Calculated properties

Formula  Space group  Functional  Result
Mo2CoNi  Pmm2  r2SCAN  mean Bader basin volume V_Bader of Mo 13.9 Å3; mean Bader basin volume V_Bader of Co 11.9 Å3; mean Bader basin volume V_Bader of Ni 11.9 Å3
FrBH4  F-43m  r2SCAN  mean Bader basin volume V_Bader of Fr 44.1 Å3; mean Bader basin volume V_Bader of B 4.1 Å3; mean Bader basin volume V_Bader of H 12.5 Å3